Calculated properties

At the r2SCAN+rVV10 on rescaled rev-vdW-DF2 geometries level, a single Ir-for-Mo substitution 4.1 Å under the terminating Si plane of Mo3Si(110) (remark: the same calculation in rev-vdW-DF2 missed its lab check on pure metals) shows a formation energy of substitutional Ir on the Mo site (referenced to the elemental solids) of 0.74 eV.